When monoclinic Mo2NiO7 (P2/c) is calculated with r2SCAN+U+rVV10, the V/N is 11.0 Å³ per atom.
When trigonal HfSrTeO6 (P312) is calculated with r2SCAN, the V/N is 14.8 Å³ per atom.
We ran HSE06 on tetragonal Al2SeO6 (P4_2/mnm) and found that its V/N is 8.8 Å³ per atom.
We ran r2SCAN on rhombohedral AcKN2H2 (R-3m) and found that its V/N is 15.7 Å³ per atom.
When trigonal Ti2CSb2 (P-3m1) is calculated with r2SCAN, the V/N is 19.1 Å³ per atom.
When hexagonal Hf3KN4 (P6_3mc) (spin polarization neglected) is calculated with r2SCAN, the V/N is 13.4 Å³ per atom.
When orthorhombic VHfCsO5 (Pna2_1) is calculated with r2SCAN, the V/N is 17.5 Å³ per atom.
When pyrochlore Rh2Lu2O7 is calculated with r2SCAN, the V/N is 11.4 Å³ per atom.
When orthorhombic Al2ZnGeN4 (Pmn2_1) is calculated with HSE06, the V/N is 10.9 Å³ per atom.
We ran PBEsol on hexagonal Zr4HgN3 (P6_3/mmc) and found that its V/N is 14.3 Å³ per atom.
When hexagonal SnNb2TaC2 (P6_3/mmc) is calculated with r2SCAN, the V/N is 14.1 Å³ per atom.
We ran r2SCAN on Ni26Pt6Ge30BSb (Pm) and found that its V/N is 13.9 Å³ per atom.